Calculated properties

We ran RPBE ΔSCF on r²SCAN+rVV10 geometries on a C atom (bonded to H, N and C, and to W of the surface; one of 2 alike) of intact adsorbed imidazole on clean W(110) (0.88 nm⁻² coverage) (remark: not checked against measurements) and found that its core-level C 1s binding-energy shift (relative to C bonded to H, C and N in gaseous imidazole, 1.37 and 1.37 Å from its heavy neighbours, after adding the adsorbate-free surface's work function) is -1.38 eV.
We ran PBEsol ΔSCF on r²SCAN+rVV10 geometries on a C atom (bonded to 3 H and C; one of 4 alike) of intact adsorbed Hf(NEtMe)4 on HfO2(-111) (monoclinic, clean surface) (0.76 nm⁻² coverage) (remark: not checked against measurements) and found that its C 1s core-level shift (CLS) relative to the C atom with 3 H and one C as nearest neighbors in the free Hf(NEtMe)4 molecule is -0.17 eV.
When the fluorine interstitial in 4H-silicon carbide (4H polytype, charge +1, atom: C with 1 F at 1.50 Å and 3 Si at 1.86 to 1.88 Å, 1.5 Å from the defect) is calculated with HSE06 ΔSCF on r²SCAN geometries (remark: such values missed their lab check), the C 1s binding energy shift with respect to the corresponding site in the pristine bulk is 2.71 eV and the C 1s binding energy minus its site-averaged value in the defect-free lattice is 2.73 eV.
When a C atom (in C7H15N2, which has no bond to the surface; bonded to 3 H and N; one of 2 alike) of reacted N,N'-dimethyl-2,4-pentanediimine (enamine) (turned into C7H15N2 (with H from the slab, with no bond to the surface)) on OH-terminated α-cristobalite SiO2(101) bearing 4.9 single Si–OH groups per square nanometer (0.61 nm⁻² coverage) is calculated with r²SCAN ΔSCF on r²SCAN+rVV10 geometries (remark: not checked against measurements; other products may be lower), the core-level C 1s binding-energy shift (relative to C bonded to 3 H and N in gaseous Hnacnac, 1.45 Å from its heavy neighbour) is 1.10 eV, the initial-state part of the C 1s shift (relative to C bonded to 3 H and N in gaseous Hnacnac, 1.45 Å from its heavy neighbour) is 1.63 eV and the final-state (screening) part of the C 1s shift (relative to C bonded to 3 H and N in gaseous Hnacnac, 1.45 Å from its heavy neighbour) is -0.53 eV.
We ran r²SCAN ΔSCF on r²SCAN+rVV10 geometries on a C atom (bonded to 3 H and O; one of 4 alike) of intact adsorbed Ti(OMe)4 on amorphous Al2O3 with 7.2 OH per nm² (coverage 0.90 per nm²) (remark: not checked against measurements; one small patch, and a learned potential made the glass; the surface is metastable, as it has a lower form) and found that its core-level C 1s binding-energy shift (relative to C bonded to 3 H and O in gaseous Ti(OMe)4) is -0.08 eV, its initial-state part of the C 1s shift (relative to C bonded to 3 H and O in gaseous Ti(OMe)4) is 0.71 eV and its final-state (screening) part of the C 1s shift (relative to C bonded to 3 H and O in gaseous Ti(OMe)4) is -0.79 eV.
When a C atom (bonded to 4 Si at 1.85 to 1.90 Å; 3.4 Å from the defect's centre; 0.7 Å into the 4H-SiC from the interface at the C face (000-1) of 4H-SiC) at interstitial H (charge -1; 1.7 Å into the amorphous SiO2 from the interface at the C face (000-1) of 4H-SiC) in a stack of SiO2 on the basal planes of 4H-SiC is calculated with HSE06 ΔSCF (remark: atoms' shifts narrowly missed their lab check; one small model of the interface; atoms move off their sites), the C 1s BE shift vs. the same atom without the defect is -0.78 eV.
We ran r²SCAN ΔSCF on r²SCAN+rVV10 geometries on a C atom (bonded to H, N and C, and to Si of the surface) of intact adsorbed pyridine on clean NiSi(010) surface (indexed in Pnma with b as the shortest axis) (0.89 nm⁻² coverage) (remark: not checked against measurements; the thin slab distorts; the surface is metastable, as it has a lower form) and found that its core-level C 1s binding-energy shift (relative to C bonded to H, N and C in gaseous pyridine, after adding the adsorbate-free surface's work function) is -1.38 eV, its initial-state part of the C 1s shift (relative to C bonded to H, N and C in gaseous pyridine, after adding the adsorbate-free surface's work function) is 1.32 eV and its final-state (screening) part of the C 1s shift (relative to C bonded to H, N and C in gaseous pyridine, after adding the adsorbate-free surface's work function) is -2.70 eV.
We ran RPBE ΔSCF on r²SCAN+rVV10 geometries on a C atom (bonded to H and 2 C; one of 3 alike) of intact adsorbed pyridine on pristine CoSi2(111) terminated by a complete Si–Co–Si triple layer (0.91 nm⁻² coverage) (remark: not checked against measurements) and found that its core-level C 1s binding-energy shift (relative to C bonded to H and 2 C in gaseous pyridine, 1.39 and 1.39 Å from its heavy neighbours, after adding the adsorbate-free surface's work function) is -0.64 eV.
When a C atom (bonded to H, O and 2 C) of intact adsorbed AlMe2(OiPr) on bare TiN(100) (coverage 0.86 per nm²) is calculated with PBEsol ΔSCF on r²SCAN+rVV10 geometries (remark: not checked against measurements; the hole is probably overscreened in this small cell), the core-level C 1s binding-energy shift (relative to C bonded to H, O and 2 C in gaseous AlMe2(OiPr), after adding the adsorbate-free surface's work function) is -1.34 eV.
When a C atom (bonded to H and 2 C, and to Ru of the surface; one of 3 alike) of intact adsorbed benzene on clean Ru(0001) (0.99 nm⁻² coverage) is calculated with r²SCAN ΔSCF on r²SCAN+rVV10 geometries (remark: not checked against measurements), the core-level C 1s binding-energy shift (relative to C bonded to H and 2 C in gaseous C6H6, after adding the adsorbate-free surface's work function) is -1.03 eV, the initial-state part of the C 1s shift (relative to C bonded to H and 2 C in gaseous C6H6, after adding the adsorbate-free surface's work function) is 1.80 eV and the final-state (screening) part of the C 1s shift (relative to C bonded to H and 2 C in gaseous C6H6, after adding the adsorbate-free surface's work function) is -2.83 eV.
When a C atom (in a molecule with no bond to the surface; bonded to 2 O and C) of intact adsorbed acetic acid on β-Si3N4(0001) with 6.0 NH2 and 6.0 NH per nm² (coverage 0.67 per nm²) is calculated with r²SCAN ΔSCF on r²SCAN+rVV10 geometries (remark: not checked against measurements; less sure, as electrons probably drifted into a level that the hole pulls down), the C 1s binding energy minus that of C bonded to 2 O and C in gaseous AcOH is -2.34 eV and the C 1s final-state shift vs. C with 2 O and one C as nearest neighbors in AcOH vapor is -1.30 eV.
When a C atom (in CH3S; bonded to 3 H and S) of reacted MeSH (split into CH3S (on Mo) and H (on Mo)) on O(2×1)/Mo(110) with threefold-hollow adsorption at θ_O = 0.5 (0.89 nm⁻² coverage) is calculated with PBEsol ΔSCF on r²SCAN+rVV10 geometries (remark: not checked against measurements; other products may be lower), the core-level C 1s binding-energy shift (relative to C bonded to 3 H and S in gaseous MeSH, after adding the adsorbate-free surface's work function) is -1.91 eV.
When a C atom (bonded to 3 H and Si; one of 6 alike) of intact adsorbed SiMe3(NHSiMe3) on bare, unpassivated (110) RuAl (1.00 nm⁻² coverage) is calculated with RPBE ΔSCF on r²SCAN+rVV10 geometries (remark: not checked against measurements; at best metastable, as a reacted form is lower; the hole is probably overscreened in this small cell; a charge-transfer final state, so the main line may lie higher), the core-level C 1s binding-energy shift (relative to C bonded to 3 H and Si in gaseous SiMe3(NHSiMe3), after adding the adsorbate-free surface's work function) is -0.08 eV.
When a C atom (bonded to 2 C and N) of intact adsorbed aniline on clean Al(111) (0.91 nm⁻² coverage) is calculated with PBEsol ΔSCF on r²SCAN+rVV10 geometries (remark: not checked against measurements), the core-level C 1s binding-energy shift (relative to C bonded to N and 2 C in gaseous aniline, after adding the adsorbate-free surface's work function) is -1.21 eV.
We ran PBEsol ΔSCF on r²SCAN+rVV10 geometries on a C atom (bonded to H and 2 C, and to Cu of the surface; one of 4 alike) of intact adsorbed CpH on bare Cu(111) (coverage 1.14 per nm²) (remark: not checked against measurements) and found that its core-level C 1s binding-energy shift (relative to C bonded to H and 2 C in gaseous CpH, 1.35 and 1.49 Å from its heavy neighbours, after adding the adsorbate-free surface's work function) is -1.07 eV.
We ran r²SCAN ΔSCF on r²SCAN+rVV10 geometries on a C atom (in C2H6Si; bonded to 3 H and Si; C-Si 1.88 Å) of the adsorbed product of the step O-H* + O-SiMe2(NMe2)* → (O)2SiMe2* + HNMe2 (earlier: SiMe2(NMe2)2 binds at O-H and loses NMe2 as HNMe2) on InGaZnO4 (amorphous, 6.9 surface OH per nm²) (0.86 nm⁻² coverage) (remark: not checked against measurements; one small patch, and a learned potential made the glass; the surface is metastable, as it has a lower form; the product may have lower forms) and found that its carbon 1s core-level shift (CLS) vs. the C atom with 3 H and one Si as nearest neighbours in the free SiMe2(NMe2)2 molecule is -0.82 eV, its C 1s BE shift (initial-state only, vs. C bound to 3 H and Si in (Me2N)2SiMe2 gas) is 0.22 eV and its core-hole screening component of the C 1s XPS chemical shift (relative to C with 3 H and one Si as bonded neighbors in SiMe2(NMe2)2 vapor) is -1.04 eV.